Formula	Space group	System	Functional	Result
SrScPd<sub>2</sub>Al	I-4m2	Sn<sub>Al</sub>, 1 in 5	MVS	electronic density of states near the Fermi level (within about 0.4 eV) 0.680 states/eV per atom
Fe3Pt4Ni2	C2/m	(100) surface, 7.8 Å film	DFT-r2SCAN	workfunction 4.4 eV